When As on Si's site next to interstitial N in 4H-SiC in P63mc (4H polytype, charge +1, C1 symmetry) is calculated with RPBE at r2SCAN's lattice, the length of the defect's N-C bond is 1.355 angstrom.
We ran r2SCAN+rVV10 on an N atom (in a molecule with no bond to the surface; bonded to C and N; accepting 2 H bonds from O) of intact adsorbed 1,2,4-triazole on (0001)-oriented α-Al₂O₃ with its surface hydroxylated to 15.3 bridging OH per nm² (at a coverage of 0.73/nm²) and found that its bond length d(N-C) is 1.33 angstrom, its N–N bond length is 1.35 angstrom, its shortest HB length rHB (H to acceptor, accepted from O–H) is 2.05 angstrom and its height z (z = 0 at the top heavy atom of the adsorbate-free surface) is 2.6 angstrom.
We ran r2SCAN+rVV10 on an N atom (in a molecule with no bond to the surface; bonded to 2 C and Si; accepting an H bond from O; one of 2 alike) of intact adsorbed SiH2(NMe2)2 on OH-terminated α-cristobalite SiO₂(101) bearing 4.9 single Si–OH groups per square nanometer (at a coverage of 0.61/nm²) and found that its bond length d(N-C) is 1.46 angstrom, its bond length d(N-Si) is 1.74 angstrom, its d(H···A) of the H-bond accepted from O is 1.85 angstrom and its height z (z = 0 at the top heavy atom of the adsorbate-free surface) is 1.9 angstrom.
We ran r2SCAN+rVV10 on an N atom (in C6H18N3Sn; bonded to 2 C and Sn) of the adsorbed product of the step O-H* + Sn(NMe2)4 → O-Sn(NMe2)3* + HNMe2 on HfO₂(-111) (monoclinic, hydroxylated, 2.3 terminal OH + 2.3 bridging OH + 2.3 H₂O per nm²) (at a coverage of 0.76/nm²) (remark: the product may have lower forms) and found that its bond length d(N-C) is 1.45 angstrom, its bond length d(N-Sn) is 2.07 angstrom and its height z (z = 0 at the top heavy atom of the adsorbate-free surface) is 2.5 angstrom.